PBEsol run on BaHgSe2 in Amm2, +2% uniaxial strain along [100] finished: min. optical phonon freq. at Γ (imag. as negative) = 26.22 1/cm